We ran r²SCAN+rVV10 on RbPrSe2 (space group R-3m) (T = 300 K) and found that its percentage ratio of third-order to harmonic forces under classical thermal sampling is 22, its percent 4-phonon contribution to τ⁻¹ of heat-carrying phonons is 10 and its percentage contribution of tunneling to thermal conductivity is 2. We ran HSE06 hybrid DFT on SnGeOF2 (space group C2/m) and found that its high-frequency dielectric constant ε∞ is 3.86, its optical index n is 1.97, its birefringence δ is 0.151, its sub-bandgap reflectance is 0.106 and its clamped-ion polarisability is 9.94 Å³ per formula unit. We ran PBEsol+SOC on BaSn (space group Cmcm) and found that its energy below which phonons contribute half of the electrical resistivity at 77 K is 8.6 meV. When Ti2AlC (space group R3m) is calculated with r2SCAN meta-GGA, the Drude plasma frequency is 3.6 eV, the r.m.s. band velocity at the Fermi level is 0.49 ×10⁶ m/s, the Allen–Dynes logarithmically averaged phonon energy is 34 meV, the ħω̄_2 is 42 meV, the Eliashberg function moment 2∫ω α²F(ω) dω is 280 meV² and the phonon energy at 50% of the integrated e-ph coupling strength λ is 33 meV. We ran HSE06+SOC on electrons in W3MoTe2Se6 (space group P-6m2) and found that its Seebeck coefficient (1e+18 cm⁻³ doping, 300 K) is -596 μV K⁻¹, its Seebeck coefficient (1e+19 cm⁻³ doping, 300 K) is -399 μV K⁻¹, its Seebeck coefficient (1e+20 cm⁻³ doping, 300 K) is -209 μV K⁻¹ and its Seebeck coefficient (1e+21 cm⁻³ doping, 300 K) is -51 μV K⁻¹. We ran r²SCAN+U and HSE06 on Mg3Mn2O8 (space group Cmce) and found that its highest polar LO phonon frequency is 916 cm⁻¹. When SrV2O6 (space group Pnma) is calculated with r2SCAN meta-GGA, the thermal pressure coefficient along the a axis at room temperature is 2.6 MPa/K, the thermal pressure slope ∂Pth/∂T along b at room temperature is 3.3 MPa/K and the temperature derivative of thermal pressure in the c direction at room temperature is 2.3 MPa/K. When AgCuPS4 (space group I-4) (T = 300 K) is calculated with r2SCAN meta-GGA, the median mean free path of heat carriers is 34 nm, the v_median of heat-carrying phonons is 2.0 km s⁻¹ and the median τ of heat-carrying phonons is 15 ps. We ran HSE06+SOC on KInTe2 (space group I4/mcm) and found that its 900 K conductivity-to-relaxation-time ratio (undoped) is 0.00045 ×10¹⁸ per Ω m s. We ran r2SCAN meta-GGA on BaAl2TeO6 (space group C2/c) and found that its rms vibrational amplitude of barium along a single axis at T = 0 K is 0.036 angstrom, its rms vibrational amplitude of aluminum along a single axis at T = 0 K is 0.044 angstrom, its rms vibrational amplitude of tellurium along a single axis at T = 0 K is 0.034 angstrom and its rms vibrational amplitude of oxygen along a single axis at T = 0 K is 0.060 angstrom. We ran r²SCAN+U on Ca6VO8 (space group I4/mmm) and found that its modulus of volume elasticity is 116 GPa. When Zn3BeO4 (space group Pmn2_1) is calculated with r2SCAN meta-GGA, the lattice dilation term of the bandgap temperature coefficient at room temperature is -0.04 meV/K, the thermal-expansion term of the zero-point band-gap renormalisation is -25 meV and the thermal expansion contribution to the band gap renormalization at room temperature (including zero-point expansion) is -30 meV. When holes in the valence band of ScGa7N8 (space group Cm) is calculated with HSE06+SOC, the Seebeck coefficient (1e+18 cm⁻³ doping, 600 K) is 745 μV K⁻¹, the Seebeck coefficient (1e+19 cm⁻³ doping, 600 K) is 547 μV K⁻¹, the Seebeck coefficient (1e+20 cm⁻³ doping, 600 K) is 351 μV K⁻¹ and the Seebeck coefficient (1e+21 cm⁻³ doping, 600 K) is 170 μV K⁻¹. When GaTaO4 (space group Pnc2) is calculated with r2SCAN meta-GGA (remark: signs depend on the cell's orientation), the piezoelectric matrix element e15 (stress-charge form) is -1.13 C/m², the piezoelectric matrix element e24 (stress-charge form) is 1.46 C/m², the piezoelectric matrix element e31 (stress-charge form) is -0.38 C/m², the piezoelectric matrix element e32 (stress-charge form) is 0.17 C/m² and the piezoelectric matrix element e33 (stress-charge form) is -0.27 C/m². When Fe2AsP3 (space group Pm) is calculated with r2SCAN meta-GGA (remark: without LO-TO splitting), the maximum zone-center phonon frequency (no LO-TO splitting) is 472 cm⁻¹. We ran r²SCAN+U on Ca2BiCrO6 (space group P2_1/m) (remark: without LO-TO splitting) and found that its maximum zone-center phonon frequency (no LO-TO splitting) is 662 cm⁻¹. When Mg6TiO8 (space group Fm-3m) is calculated with r2SCAN meta-GGA, the constant-volume specific heat (Cv, 298 K) is 0.855 J g⁻¹ K⁻¹. When HfSnO3 (space group R-3) is calculated with r²SCAN+rVV10 (remark: without LO-TO splitting), the maximum zone-center phonon frequency (no LO-TO splitting) is 691 cm⁻¹. We ran r²SCAN+rVV10 and r²SCAN on Pb2O3 (space group Cmcm) and found that its position of the strongest infrared absorption band is 248 cm⁻¹, its infrared intensity IIR of the strongest IR-active phonon is 1096 km/mol, its ΣI_IR is 4298 km/mol and its highest polar LO phonon frequency is 560 cm⁻¹. We ran r²SCAN+SOC on holes in the valence band of CaYCuS3 (space group Cmcm) and found that its Seebeck coefficient (1e+18 cm⁻³ doping, 300 K) is 585 μV K⁻¹, its Seebeck coefficient (1e+19 cm⁻³ doping, 300 K) is 389 μV K⁻¹, its Seebeck coefficient (1e+20 cm⁻³ doping, 300 K) is 205 μV K⁻¹ and its Seebeck coefficient (1e+21 cm⁻³ doping, 300 K) is 75 μV K⁻¹. We ran r²SCAN+rVV10 on CsRbCa2Bi2 (space group P4mm) (at 300 K) and found that its frequency below which phonons contribute 50% of κL in 100 nm grains is 39 cm⁻¹ and its frequency below which phonons contribute 90% of κL in 100 nm grains is 174 cm⁻¹. We ran r2SCAN meta-GGA on In6TeO12 (space group R-3) (T = 300 K) and found that its frequency below which phonons contribute 50% of κL in 100 nm grains is 66 cm⁻¹ and its frequency below which phonons contribute 90% of κL in 100 nm grains is 199 cm⁻¹. We ran r2SCAN meta-GGA on Al2(CN2)3 (space group R-3c) and found that its average energy of the polar longitudinal-optic modes is 85 meV. We ran r²SCAN+SOC on Nb2Co2GaBi (space group I-42d) (remark: The undoped crystal's own electrons and holes change the coefficient by 10 μV/K or more up to 10¹⁹ per cm³ at 900 K, and the second set's often at heavier doping and lower temperature too. Those values hang on the gap, and on giving electrons and holes the same relaxation time. HSE06 gives these bands a gap of 1.25 eV) and found that its σaa/τ at zero doping and T = 600 K is 0.00046 ×10¹⁸ per Ω m s, its σaa/τ at zero doping and T = 900 K is 0.031 ×10¹⁸ per Ω m s, its intrinsic σ/τ along c at 600 K is 0.00032 ×10¹⁸ per Ω m s and its intrinsic σ/τ along c at 900 K is 0.019 ×10¹⁸ per Ω m s.